DFT results

Zr-Cu-Al compound ZrCuAl (Imma)
functional: WC
DOS within ~0.4 eV of E_F: 0.953 states/eV per atom

Hf3C2Sb (P63/mmc), neutral C_{i}, 36-atom simulation cell
functional: r2SCAN+SOC
DOS within ~0.4 eV of E_F: 0.292 states/eV per atom

LaAuAgGe2 (I-4m2), Ni substituting for Au, 20% Ni
functional: HSE
DOS within ~0.4 eV of E_F: 0.248 states/eV per atom

Nb-Mo-Co-Al compound NbMoCoAl9 (P312), Ag_{Al} (site 3 of 4), on 1 of 27 sublattice sites
functional: mBEEF
DOS within ~0.4 eV of E_F: 0.612 states/eV per atom

Ba2NiSbO6 (Fm-3m)
functional: optB88-vdW
DOS within ~0.4 eV of E_F: 0.600 states/eV per atom

Mg-Nb-Bi compound Mg14NbBi (P-6m2), neutral V_{Mg} (next to 10 Mg and 2 Nb), 48-atom simulation cell
functional: r2SCAN+SOC
DOS within ~0.4 eV of E_F: 0.466 states/eV per atom

Ir-Rh compound IrRh (R-3m), Cu_{Ir}, on 1 of 16 sublattice sites
functional: GGA-PBEsol
DOS within ~0.4 eV of E_F: 1.109 states/eV per atom

calcium palladium nitride (Ca4Pd2N) (I4/mmm)
functional: optB88-vdW
DOS within ~0.4 eV of E_F: 0.438 states/eV per atom

L12 NbRu3
functional: BLYP
DOS within ~0.4 eV of E_F: 1.125 states/eV per atom

Hf-Ta-Mn-Ru compound Hf4Ta4MnRu7 (P-43m)
functional: r²SCAN
DOS within ~0.4 eV of E_F: 0.718 states/eV per atom
E_mix (ref. HfTaMn2 and HfTaRu2, both Fm-3m): -27.15 meV/atom

PdAuAg4 (C2/m), neutral Ag vacancy (next to 7 Ag, 2 Au and 3 Pd), 36-atom cell
functional: r²SCAN
DOS within ~0.4 eV of E_F: 0.263 states/eV per atom

FeNi6Ge (P4/mmm)
functional: GGA-PBEsol
DOS within ~0.4 eV of E_F: 0.808 states/eV per atom
degree of spin polarisation around E_F: -32.16 %
highest spin moment of any atom: 2.908 Bohr magnetons

Ba-Ag-Sn compound Ba5Ag2Sn (Fmmm), neutral V_{Sn}, 32-atom simulation cell
functional: HSE
DOS within ~0.4 eV of E_F: 0.771 states/eV per atom

Fe-Ag-Pt-Ni compound Fe5Ag2Pt2Ni (Pmm2)
functional: r²SCAN
DOS within ~0.4 eV of E_F: 0.564 states/eV per atom
degree of spin polarisation around E_F: -53.64 %
highest spin moment of any atom: 3.130 Bohr magnetons

palladium platinum cobalt germanide (PdPtCo2Ge2) (P4mm)
functional: GGA-PBEsol
DOS within ~0.4 eV of E_F: 0.982 states/eV per atom
degree of spin polarisation around E_F: -35.14 %
highest spin moment of any atom: 0.436 Bohr magnetons

lanthanum nickel aluminum germanide (La2Ni3AlGe4) (P-4m2), Ga_{Ge} (site 1 of 3), x_Ga = 25%
functional: MVS
DOS within ~0.4 eV of E_F: 0.455 states/eV per atom

Ta-Nb-Ir compound Ta2Nb2Ir5 (Immm)
functional: TM
remark: doubtful: the cells may differ in a second way, such as a distortion that only some of them made, so their differences needn't come from the stated change
DOS within ~0.4 eV of E_F: 0.589 states/eV per atom

Mg-Sc compound Mg5Sc4 (I4/mmm), In_{Mg} (next to 8 Mg and 4 Sc), x_In = 10%
functional: r²SCAN
DOS within ~0.4 eV of E_F: 0.887 states/eV per atom

strontium copper oxide (SrCu2O3) (Cmmm)
functional: GGA-PBEsol
DOS within ~0.4 eV of E_F: 0.300 states/eV per atom

hafnium zirconium palladium antimonide (Hf3Zr3PdSb2) (P31m), neutral Hf_{Zr}, 27-atom simulation cell
functional: GGA-PBEsol
DOS within ~0.4 eV of E_F: 0.658 states/eV per atom

MoSi7C8 (I-4m2)
functional: HSE
DOS within ~0.4 eV of E_F: 0.018 states/eV per atom
highest spin moment of any atom: 1.156 Bohr magnetons

Sc-Ni-Ag compound ScNi2Ag (P4/mmm), Ti_{Sc}, on 1 of 8 sublattice sites
functional: SOGGA
DOS within ~0.4 eV of E_F: 0.593 states/eV per atom

hafnium molybdenum nitride (HfMoN) (P3m1), neutral V_{Mo}, 27-atom simulation cell
functional: SCAN+rVV10
DOS within ~0.4 eV of E_F: 0.364 states/eV per atom

Zr-Cu-In compound ZrCu9In2 (R-3m)
functional: HSE
DOS within ~0.4 eV of E_F: 0.357 states/eV per atom

yttrium platinum selenide (Y5PtSe4) (Fmmm)
functional: BEEF-vdW
DOS within ~0.4 eV of E_F: 0.567 states/eV per atom

iron cobalt arsenide (FeCoAs4) (P2/m)
functional: HSE
DOS within ~0.4 eV of E_F: 0.087 states/eV per atom
degree of spin polarisation around E_F: 12.03 %
highest spin moment of any atom: 0.874 Bohr magnetons

Ti-Al compound TiAl6 (C2/m), neutral V_{Ti}, 56-atom simulation cell
functional: vdW-DF-C09
DOS within ~0.4 eV of E_F: 0.607 states/eV per atom

Sr-Mg-In compound SrMg2In9 (P4/mmm)
functional: LAK
DOS within ~0.4 eV of E_F: 0.403 states/eV per atom

PdAl6Ge2 (P31m), neutral Ge vacancy, 27-atom cell
functional: MN15-L
DOS within ~0.4 eV of E_F: 0.268 states/eV per atom

magnesium palladium telluride (MgPd7Te2) (Fmmm), Br_{Te}, on 1 of 6 sublattice sites
functional: GGA-PBEsol
DOS within ~0.4 eV of E_F: 0.478 states/eV per atom

Co2Ga3 (P-3m1), neutral Ga interstitial, 30-atom cell
functional: GGA-PBEsol
DOS within ~0.4 eV of E_F: 0.615 states/eV per atom

4H-niobium diselenide, Si_{Se} (site 4 of 4), x_Si = 12.5%
functional: r2SCAN+D3(BJ)
DOS within ~0.4 eV of E_F: 0.609 states/eV per atom